First-principles data

Compound, Space group, Case, Theory, Result
MgZrZn6, #123, -, HSE06, density of states within about 0.2 eV of the Fermi level 0.466 states/eV per atom
NbBrCl, #156, -, HSE06+D3(BJ), bulk modulus 54 GPa
CsRb3H4Po4, #44, -, HSE06, formation energy -0.57 eV per atom
paraelectric BaAl2O4, -, "ε = +1.5% along [1-100], all other strain components zero", PBEsol, "energy relative to the unstrained cell 1.431 meV/atom; uniaxial stress, positive in tension 2.050 GPa"